CH_ads + O_ads → OH_ads + C_ads on the (0001) surface of ruthenium / harmonic transition-state theory on r²SCAN+rVV10//rev-vdW-DF2 (remark: the same calculation in rev-vdW-DF2 missed its lab check on barriers) / lg(k_f/s⁻¹) at 200 °C, site-normalised, unit coverages: -7.0 / lg(k_f/s⁻¹) at 300 °C, site-normalised, unit coverages: -3.4 / lg(k_f/s⁻¹) at 400 °C, site-normalised, unit coverages: -0.9 / log10 of the backward rate constant in site⁻¹ s⁻¹ at 300 °C and unit coverages: 3.0